| crystal | symmetry | theory | N_5d(E<sub>F</sub>) of W in states/(eV·W atom) | N_4d(E<sub>F</sub>) of Mo in states/(eV·Mo atom) |
|---|---|---|---|---|
| W<sub>2</sub>Mo<sub>5</sub> | R-3m, #166 | DFT-r2SCAN | 0.40 | 0.45 |